First-principles data

## Ti5Co4Rh [#123]
r2SCAN+SOC results
magnetocrystalline anisotropy energy per unit volume: -0.10 MJ/m³
E_MAE: -0.022 meV per magnetic atom

## Mg4P6N12Se [#217], at 300 K
r²SCAN results
ω at 50% κ_ph accumulation (100 nm grains): 147 cm^-1
ω at 90% κ_ph accumulation (100 nm grains): 355 cm^-1

## Ba2LaSnS5 [Cmc21], holes
r2SCAN+SOC results
remark: The undoped crystal's own electrons and holes change the coefficient by 10 μV/K or more up to 10²¹ per cm³ at 300 K, up to 10²¹ at 600 K and up to 10²¹ at 900 K, and the second set's often at heavier doping and lower temperature too. Those values, of which some even have their sign reversed, hang on the overlap, and on giving electrons and holes the same relaxation time. r2SCAN can close a real gap. HSE06 gives these bands no gap
thermopower at room temperature for a doping level of 1e+19 cm⁻³: 2 uV/K
thermopower at room temperature for a doping level of 1e+20 cm⁻³: 2 uV/K

## film of ZnSnAs2(101) on AgGaSe2(101)
HSE06 results
remark: this method missed its lab check
hole barrier from ZnSnAs2 into AgGaSe2: 0.54 eV
electron barrier from AgGaSe2 into ZnSnAs2: -0.20 eV